PET-OMat-S (machine-learned potential) run on Ag₃CuIn₄ (space group Pmm2) (remark: without LO-TO splitting) finished: ω_max(Γ) = 154 cm^-1
WC run on Sr₂ZrSnO₆ (space group P4/mmm) finished: V/N = 13.9 A^3/atom
r2SCAN run on GaAlNAs (space group P6̄m2) finished: computed energy band gap = 0.00 eV
AM05 run on CoNiAl₂ (space group P4/mmm) finished: density of states within about 0.2 eV of the Fermi energy = 0.545 states/eV per atom, average Fermi velocity = 4.184 10⁵ m/s, spin polarization near EF = 11.92 %, maximum site-projected spin moment = 0.445 Bohr magnetons
PBEsol run on HfSi3O8 (space group P-4m2) finished: electron effective mass = 0.67 mₑ
PBEsol run on cubic BaTiO₃ finished: computed Eg (direct) = 1.884 eV; vs expt.: band gap = 3.41 eV (thermal gap from high-temperature equilibrium conductivity (above 600 C), conductivity minimum vs PO2)
r2SCAN run on Ni₄SiGe₃ (space group Pm), -2% (001) biaxial strain finished: length of lattice vector a = 5.178 Å, cell length b = 3.332 Å, c-axis lattice parameter = 5.891 Å, mass density = 7.856 g/cm³, nearest-neighbor distance averaged over all atoms = 2.300 Å, minimum first-shell coordination distance d_min of Ni = 2.250 Å
PBEsol run on MgHfSi₂O₇ (space group C2), +2.4% (010) biaxial strain finished: electron effective mass = 0.51 mₑ
LDA run on SrTaNb2O6 (space group Amm2), +1.6% uniaxial strain along [001] finished: maximum first-shell Nb–neighbour separation r_max = 2.162 Å, average strain perpendicular to the loading direction = -0.356 %
PBEsol run on Li₃Bi (space group P6₃/mmc), under uniaxial strain of +2.4% in the [112̄0] direction, other dimensions fixed finished: strain energy Es = 1.994 meV/atom, longitudinal stress in uniaxial tension (+) or compression (−) = 1.510 GPa
PBEsol run on FeZrPTe₂, nanosheet finished: nearest-neighbor distance averaged over all atoms = 2.508 Å, z_max − z_min of the atomic positions = 5.759 Å, length of lattice vector a = 3.645 Å, mean distance between the iron site and the 6 closest atoms = 2.422 Å
PBE run on LaAl₂Zn₂ (space group P3̄m1) finished: formation energy = -0.13 eV per atom
PBEsol run on Pb2CaTa3O9 (space group P4/mmm) finished: mass density = 9.714 g/cm³, nearest-neighbor distance averaged over all atoms = 2.160 Å, length of lattice vector a = 4.020 Å, c-axis lattice parameter = 12.07 Å, mean distance between the lead site and the 12 closest atoms = 2.878 Å
PBEsol run on LiBiHfTiO₆ (space group F4̄3m) finished: computed energy band gap = 1.29 eV
PBE run on Mn₈Co₁₃Ga₂C₆ (space group Fm3̄m) finished: V/N = 9.9 A^3/atom
PBEsol run on InGaCuO₄ (space group R3m), -1% [0001] uniaxial strain finished: V/N = 11.6 A^3/atom